Calculated properties

Q: What does DFT (PBEsol) give for Zr3Zn (Pmmm)?
A: The frequency of the lowest Γ-point optical mode (negative values denote imaginary frequencies) is 110.6 cm^-1, the electron-phonon coupling parameter is 0.688 and the electronic mean free path ℓ at 300 K is 2.748 nm.

Q: What does PET-OMat-S (machine-learned potential) give for Zn2Mg4S4TeSe (#8) ([001]–[010] shear strain: +3%)?
A: The frequency of the lowest Γ-point optical mode (negative values denote imaginary frequencies) is 59.97 cm^-1.

Task: estimate the DFT (r2SCAN) result for Al5P3As2 (#160) ((0001)-plane biaxial strain: -2.4%).
Answer: frequency of the lowest Γ-point optical mode (negative values denote imaginary frequencies) 58.67 cm^-1, direction-averaged lattice contribution to the thermal conductivity at 300 K 55.51 W/m-K, basal-plane (⊥ c) lattice thermal conductivity at T = 300 K 65.58 W/m-K and directionally averaged lattice thermal conductivity at 300 K without isotope scattering 55.51 W/m-K

Task: estimate the DFT (PBEsol) result for Zn2Sr3Ba (#99).
Answer: frequency of the lowest Γ-point optical mode (negative values denote imaginary frequencies) 32.57 cm^-1

Task: estimate the PET-MAD-S 1.6 (machine-learned potential) result for ScFrTe2 (#194).
Answer: frequency of the lowest Γ-point optical mode (negative values denote imaginary frequencies) 27.22 cm^-1

Task: estimate the DFT (r2SCAN) result for scheelite strontium tungsten oxide ([110] axis strained uniaxially by -0.75%).
Answer: frequency of the lowest Γ-point optical mode (negative values denote imaginary frequencies) 74.01 cm^-1, relative permittivity ε_r (electronic contribution, averaged over directions) 3.350 and polarization-averaged long-wavelength refractive index 1.830
Measurements on unstrained SrWO4 (I41/a) find a refractive index of 1.8618 (at 589 nm, in the basal plane).

Q: What does hybrid DFT (HSE06) give for HgAgNaGeSSe3 (#1) ((010)-plane biaxial strain: +2%)?
A: The frequency of the lowest Γ-point optical mode (negative values denote imaginary frequencies) is 27.65 cm^-1.

Task: estimate the DFT (r2SCAN) result for Cu2V3 (#139) (at a pressure of 9 GPa).
Answer: frequency of the lowest Γ-point optical mode (negative values denote imaginary frequencies) 158.6 cm^-1

Task: estimate the DFT (PBEsol) result for SnGeSi3 (R3m).
Answer: frequency of the lowest Γ-point optical mode (negative values denote imaginary frequencies) 47.51 cm^-1

Q: What does DFT (PBEsol) give for Ag5CdHf6 (#35)?
A: The frequency of the lowest Γ-point optical mode (negative values denote imaginary frequencies) is 47.65 cm^-1.

Q: What does SG4 give for InRhRuHf (#216)?
A: The frequency of the lowest Γ-point optical mode (negative values denote imaginary frequencies) is 155.4 cm^-1.

Task: estimate the PET-OMat-S+D3(BJ) (machine-learned potential) result for silicon(IV) fluoride (#217) (at a pressure of 8 GPa).
Answer: frequency of the lowest Γ-point optical mode (negative values denote imaginary frequencies) 219.9 cm^-1

Task: estimate the PET-OMAD-S (machine-learned potential) result for Ag2ZnSiSTe3 (Cm).
Answer: frequency of the lowest Γ-point optical mode (negative values denote imaginary frequencies) 32.73 cm^-1

Q: What does PET-MAD-S 1.6+D3(BJ) (machine-learned potential) give for indium(II) selenide (#12) ((100)-plane biaxial strain: +1.5%) (remark: doubtful: it relaxed to a cell whose proportions differ from the given one's by over 8%)?
A: The frequency of the lowest Γ-point optical mode (negative values denote imaginary frequencies) is 59.29 cm^-1.

Task: estimate the DFT (PBEsol) result for BaSr2Ga (P4mm).
Answer: frequency of the lowest Γ-point optical mode (negative values denote imaginary frequencies) 48.46 cm^-1, e-ph resistivity at 300 K (I ∥ ab) 48.14 uOhm cm, ρ_ph(300 K) along c 73.34 uOhm cm, electron-phonon coupling parameter 0.282 and electronic mean free path ℓ at 300 K 6.411 nm

Q: What does DFT (r2SCAN) give for SnNa2GeTe4 (#42)?
A: The frequency of the lowest Γ-point optical mode (negative values denote imaginary frequencies) is 24.46 cm^-1.